Calculated properties

[r2SCAN meta-GGA] NaAu4Ga2 (P21/c): D_calc = 12.31 g/cm^3, energy above the convex hull of competing phases = -6 meV/atom, cohesive energy = 3.22 eV/atom, N(EF) = 0.20 per eV per atom
[r2SCAN meta-GGA] In₂Ti₂O₇ (C2/m): D_calc = 4.82 g/cm^3, energy above the convex hull of competing phases = 33 meV/atom, cohesive energy = 5.72 eV/atom
[r2SCAN meta-GGA] ZnInAsTe (R3m): D_calc = 5.56 g/cm^3, energy above the convex hull of competing phases = 10 meV/atom, cohesive energy = 2.72 eV/atom
[r2SCAN meta-GGA] MgIn5S8 (F-43m): D_calc = 4.37 g/cm^3, energy above the convex hull of competing phases = 38 meV/atom, cohesive energy = 3.53 eV/atom, N(EF) = 0.20 per eV per atom
[r2SCAN+rVV10] geikielite (MgTiO3) (R-3): D_calc = 3.93 g/cm^3, energy above the convex hull of competing phases = -28 meV/atom, cohesive energy = 6.35 eV/atom [lab value: density 3.85 g/cm³]
[r2SCAN+rVV10] Tl₂MnSnTe₄ (I4̄2m): D_calc = 7.07 g/cm^3, energy above the convex hull of competing phases = -9 meV/atom, cohesive energy = 3.09 eV/atom
[r2SCAN+rVV10] Sr₃SiO (Pnma): D_calc = 4.02 g/cm^3, energy above the convex hull of competing phases = -24 meV/atom, cohesive energy = 4.23 eV/atom
[r2SCAN meta-GGA] Y2Hf2N3 (R-3m): D_calc = 9.14 g/cm^3, energy above the convex hull of competing phases = 123 meV/atom, cohesive energy = 6.64 eV/atom, N(EF) = 0.49 per eV per atom